First-principles data

We ran r2SCAN on HSE06 geometries on the P_N–P_N pair in hexagonal GaN (charge +1, spin 1/2, about Cs symmetry, nucleus: Ga with 3 N at 1.92 Å and 1 P at 2.29 Å, 2.29 Å from the atom with the most spin, mean of 2 alike) (remark: this charge is never the stable one) and found that its CQ(⁶⁹Ga) is 23.5 MHz and its Voronoi spin population of the atom is 0.050 electrons.